Simulation summary

SiH3* on Mo(111) by RPBE//rev-vdW-DF2 (remark: the same calculation in rev-vdW-DF2 missed its lab check) → ΔE_form (ref. SiH4(g) and H2(g)) -2.06 eV
BOC(CH3)(CHC(CH3)(O)) on Ru(10-11) by r²SCAN+rVV10//rev-vdW-DF2 (remark: the same calculation in rev-vdW-DF2 missed its lab check) → formation energy ΔE_f with respect to gaseous BH3, H2O, CH4 and H2 1.11 eV
fluorine substituting for oxygen in amorphous InGaZnO4 generated with a cooling rate of 270 K/ps, in place of an O atom that was bonded to Zn at 1.87 and 1.98 Å and In at 2.08 and 2.22 Å, Fermi level at the bottom of the conduction band, with 1/2 F2 and 1/2 O2 as references by r2SCAN meta-GGA (remark: a learned potential made the glass; not checked against measurements; one site in one model) → defect formation energy E^f[X^q] for q = +1 -0.77 eV
HCO adsorbed on Rh(111) precovered with 4.0 CHC per nm², 1.01 nm² cell by RPBE//rev-vdW-DF2 (remark: the same calculation in rev-vdW-DF2 missed its lab check on clean surfaces; the surface itself rearranges; the layer rearranges into a lower form than its reference) → ΔE_f (vs. CH4(g), H2O(g), H2(g)) 2.03 eV
CCHCHCCCHCC* on Ir(211) by RPBE//rev-vdW-DF2 (remark: the same calculation in rev-vdW-DF2 missed its lab check) → ΔE_form (ref. CH4(g) and H2(g)) 11.24 eV